CaZnO2 (Pnma)
functional: r²SCAN
ρ: 4.80 g/cm^3
cohesive energy of the solid: 4.70 eV/atom

NiWO4 (P2/c)
functional: r2SCAN+U
ρ: 7.91 g/cm^3
E_hull (compound itself excluded from the hull): -62 meV/atom

BaCu₁₄O₈ (F222)
functional: r2SCAN+U
ρ: 5.86 g/cm^3
E_hull (compound itself excluded from the hull): 27 meV/atom

Hg₂Ta₃Se₆ (R3m)
functional: r2SCAN+rVV10
ρ: 9.26 g/cm^3
E_hull (compound itself excluded from the hull): 10 meV/atom
cohesive energy of the solid: 4.64 eV/atom
DOS(E_F): 0.45 per eV per atom

CaYCu₂O₄ (I4/mmm)
functional: r²SCAN
ρ: 5.68 g/cm^3
E_hull (compound itself excluded from the hull): 141 meV/atom
cohesive energy of the solid: 5.34 eV/atom
DOS(E_F): 0.13 per eV per atom

YScPo2 (P-3m1)
functional: r²SCAN
ρ: 7.58 g/cm^3
E_hull (compound itself excluded from the hull): 41 meV/atom
cohesive energy of the solid: 4.19 eV/atom
DOS(E_F): 0.65 per eV per atom

CO₂ (P4₂/mnm)
functional: r²SCAN
ρ: 1.65 g/cm^3
E_hull (compound itself excluded from the hull): 8 meV/atom
cohesive energy of the solid: 5.79 eV/atom
lab value: CO2 (dry ice, Pa-3): density 1560 kg/m³, or 1.56 g/cm³

Tm₂CrSbO₇ (Imma)
functional: r2SCAN+U
ρ: 8.06 g/cm^3
E_hull (compound itself excluded from the hull): -1 meV/atom

MgZnO2 (I41/amd)
functional: r²SCAN
ρ: 5.31 g/cm^3
E_hull (compound itself excluded from the hull): 46 meV/atom
cohesive energy of the solid: 4.47 eV/atom

NbMoCN (Pmm2)
functional: r²SCAN
ρ: 8.40 g/cm^3
E_hull (compound itself excluded from the hull): 38 meV/atom
cohesive energy of the solid: 6.83 eV/atom
DOS(E_F): 0.12 per eV per atom

CsGaSb₂ (Pna2₁)
functional: r2SCAN+rVV10
ρ: 4.95 g/cm^3
E_hull (compound itself excluded from the hull): -9 meV/atom
cohesive energy of the solid: 2.80 eV/atom

Hf₂Zr₂CuAu (Cmmm)
functional: r²SCAN
ρ: 11.11 g/cm^3
E_hull (compound itself excluded from the hull): 23 meV/atom
cohesive energy of the solid: 5.52 eV/atom
DOS(E_F): 0.47 per eV per atom

Ba₃Be₄Si₄B₄O₂₁ (Pc)
functional: r²SCAN
ρ: 4.19 g/cm^3
E_hull (compound itself excluded from the hull): 12 meV/atom
cohesive energy of the solid: 6.48 eV/atom

Li2CrW2O8 (P-1)
functional: r2SCAN+U
ρ: 6.85 g/cm^3
E_hull (compound itself excluded from the hull): 29 meV/atom

NiIrO₄ (Cmmm)
functional: r²SCAN
ρ: 8.57 g/cm^3
E_hull (compound itself excluded from the hull): 2 meV/atom
cohesive energy of the solid: 4.79 eV/atom
DOS(E_F): 0.25 per eV per atom

GaGe₂As (R3m)
functional: r2SCAN+rVV10
ρ: 5.32 g/cm^3
E_hull (compound itself excluded from the hull): 25 meV/atom
cohesive energy of the solid: 3.75 eV/atom

MgHfO₂F₂ (Cmmm)
functional: r²SCAN
ρ: 6.31 g/cm^3
E_hull (compound itself excluded from the hull): 135 meV/atom
cohesive energy of the solid: 6.27 eV/atom

W (Im-3m)
functional: r²SCAN
ρ: 19.19 g/cm^3
E_hull (compound itself excluded from the hull): -1 meV/atom
cohesive energy of the solid: 7.97 eV/atom
DOS(E_F): 0.38 per eV per atom
lab value: density 19.3 g/cm³ (bulk), cohesive energy 8.66 eV per atom (0 K)

LiSn₄ (P-6m2)
functional: r²SCAN
ρ: 6.37 g/cm^3
E_hull (compound itself excluded from the hull): 139 meV/atom
cohesive energy of the solid: 2.92 eV/atom
DOS(E_F): 0.48 per eV per atom

CuWO₄ (P-1)
functional: r2SCAN+U
ρ: 5.96 g/cm^3
lab value: CuWO4 (distorted wolframite, P-1): density 7.79 g/cm³ (single crystal, X-ray density, X-ray diffraction)

ScHfN₂ (P-3m1), spin polarization neglected
functional: r²SCAN
ρ: 9.09 g/cm^3
cohesive energy of the solid: 7.06 eV/atom
DOS(E_F): 0.218 per eV per atom

Li₂La₂Pr₄Ga (I4mm)
functional: r²SCAN
ρ: 5.38 g/cm^3
E_hull (compound itself excluded from the hull): 44 meV/atom
DOS(E_F): 0.75 per eV per atom

CuCl₃ (P-1)
functional: r2SCAN+U+rVV10
ρ: 3.13 g/cm^3

In4AsSe3 (Pm-3m)
functional: r²SCAN
ρ: 6.55 g/cm^3
E_hull (compound itself excluded from the hull): 118 meV/atom
cohesive energy of the solid: 2.99 eV/atom
DOS(E_F): 0.35 per eV per atom

RuSb₄ (P2₁/c)
functional: r2SCAN+rVV10
ρ: 7.80 g/cm^3
E_hull (compound itself excluded from the hull): 185 meV/atom
cohesive energy of the solid: 3.57 eV/atom
DOS(E_F): 0.54 per eV per atom

Ag₂In₄Se₇ (C2)
functional: r2SCAN+rVV10
ρ: 5.59 g/cm^3
E_hull (compound itself excluded from the hull): 0 meV/atom
cohesive energy of the solid: 3.33 eV/atom

CuGaI₄ (I-4)
functional: DFT-LDA
ρ: 5.43 g/cm^3
E_hull (compound itself excluded from the hull): -29 meV/atom

Sc4Zr3O12 (R3)
functional: r²SCAN
ρ: 4.84 g/cm^3
E_hull (compound itself excluded from the hull): 13 meV/atom
cohesive energy of the solid: 7.32 eV/atom

Mg3BiN (P63/mmc)
functional: r2SCAN+rVV10
ρ: 5.70 g/cm^3
E_hull (compound itself excluded from the hull): -33 meV/atom
cohesive energy of the solid: 3.23 eV/atom

Ca₃YMg₂C₆P₄ (P3m1)
functional: r²SCAN
ρ: 2.66 g/cm^3
E_hull (compound itself excluded from the hull): 43 meV/atom
cohesive energy of the solid: 5.37 eV/atom
DOS(E_F): 0.10 per eV per atom

RbInAs₄ (C2)
functional: r2SCAN+rVV10
ρ: 4.51 g/cm^3
E_hull (compound itself excluded from the hull): 26 meV/atom
cohesive energy of the solid: 2.97 eV/atom

Pd₂PtAl₆ (P4/mmm)
functional: r²SCAN
ρ: 6.12 g/cm^3
E_hull (compound itself excluded from the hull): 56 meV/atom
cohesive energy of the solid: 4.65 eV/atom
DOS(E_F): 0.39 per eV per atom